Compound	Symmetry	System	Theory	Isotropic ¹⁷O hyperfine constant A_iso [MHz]	¹⁷O anisotropic HFCC A_aniso (A∥ = A_iso + 2A_aniso) [MHz]	¹⁷O quadrupole coupling constant [MHz]	Local spin population from Voronoi analysis [electrons]
monoclinic hafnium oxide	P2_1/c	C–Ta complex (C(O)–Ta(Hf)), charge +2, spin 1/2, on the O site with 3 Hf at a mean 2.08 Å, about C1 symmetry, nucleus: O with 1 Ta at 2.01 Å and 2 Hf at 2.11 to 2.20 Å, 2.6 Å from the atom with the most spin	PBEsol on HSE06 geometries	-10.5	-9.43	-1.66	0.066